We ran r2SCAN on F1 O2 Tc1 in Imma, no. 74 and found that its unscreened free-carrier plasma energy ħω_p is 4.90 eV, its lowest principal unscreened plasma frequency is 3.34 eV, its lowest bulk plasmon energy is 2.65 eV, its optical transparency window width ΔE above the plasmon is 0.19 eV, its plasmonic quality factor −ε_1/ε_2 at 633 nm is 1.2 and its total solar absorptance of an opaque surface is 39 %.